crystal	symmetry	system	theory	result
TiTaSi2	P-6m2	(11-20) surface, 5.8 Å film	GGA-PBEsol	surface energy σ 2.1 J m-2
InSb (indium antimonide)	Pmmn	(0 1 0) facet, 8.8 Å film	DFT-LDA	avg. NN distance r$_{NN}$ 2.971 Å; vertical distance between the film's topmost and bottommost nuclei 5.994 Å; shortest interatomic distance 2.933 Å